Simulation summary

Within DD-PBE0 on HSE06 geometries, the O self-interstitial paired with a H interstitial defect in monoclinic zirconium dioxide [P2_1/c] (charge 0, spin 1/2, about C1 symmetry, nucleus: Zr with 8 O at 2.06 to 2.36 Å, 4.26 Å from the atom with the most spin) (remark: this charge is never the stable one) is found to have a ⁹¹Zr quadrupole coupling constant CQ of -29.3 MHz and a net spin within the atom's Voronoi cell of 0.009 electrons.